r2SCAN with HSE06 band edges gives the a-HfO2–crystalline Mo interface, with 7 interfacial O atoms per nm² (remark: a learned potential made the glass; doubtful) a p-type barrier height of 3.40 eV.

a dielectric-dependent hybrid + SOC predicts that a BaxSr1−xHfO3 (x = 0.5)/BaSnxGe1−xO3 (x = 0.75) heterostructure grown on Ba0.5Sr0.5HfO3(001) has a hole barrier from the first layer into the second layer of -0.201 eV, a calculated band gap Eg of the first layer of 6.000 eV and a calculated band gap Eg of the second layer of 2.258 eV.

r2SCAN+rVV10 predicts that Nb(110) on BaSiN2(010) has a closest atomic contact across the interface of 3.80 angstrom and an interface dipole of 2.79 eV.

HSE06 + SOC gives an Al0.625Ga0.375As0.6875P0.3125/InxGa1−xP (x = 0.5625) heterostructure grown on GaAs(001) an electron barrier from the first layer into the second layer of -0.057 eV, a hole barrier from the first layer into the second layer of -0.010 eV, a calculated band gap Eg of the first layer of 1.903 eV and a calculated band gap Eg of the second layer of 1.835 eV.